Computed values

Compound  Space group  Case  Theory  Remark  Electron effective mass m* [m0]
GaY₃O₆  Cmc2₁, no. 36  uniaxial strain ε = +1.6% along [100]  GGA-PBEsol  -  0.46
CTe2  Pbcn  -  rSCAN  doubtful  0.69
Cs₂GeCl₅Br  I4mm, no. 107  -  r2SCAN+D3(BJ)  -  0.62
Zr₂BiNaO₆  C2/m, no. 12  -  r²SCAN  -  1.43